Computed values

| Crystal | Space group | Functional | Mass density [g/cm^3] | Mean nearest-neighbour (NN) spacing [Å] | Lattice parameter a [Å] | Lattice constant b [Å] | Cell parameter along the c axis [Å] | β angle of the conventional unit cell [°] |
|---|---|---|---|---|---|---|---|---|
| Ta<sub>3</sub>Nb<sub>3</sub>As<sub>2</sub>P<sub>4</sub> | Cm | DFT-PBEsol | 9.457 | 2.524 | 11.86 | 3.350 | 10.09 | 106.4 |